Computed values

[DFT-r2SCAN] GaP in F4̄3m, extrinsic-type stacking fault on the (111) plane, repeat distance 50 Å (remark: not checked against measurements): calculated bandgap narrowing = 0.031 eV, valence band edge shift with respect to the perfect crystal = 0.020 eV, conduction-band-edge shift with respect to the defect-free crystal, ΔE_CBM = -0.011 eV
[HSE06 on r2SCAN geometries] CdS in P63mc, inversion domain boundary of the type IDB* on (11-20), repeated every 30 Å (remark: not checked against measurements; a shift away from the gap comes only from the repetition): calculated bandgap narrowing = -0.012 eV, valence band edge shift with respect to the perfect crystal = 0.009 eV, conduction-band-edge shift with respect to the defect-free crystal, ΔE_CBM = 0.021 eV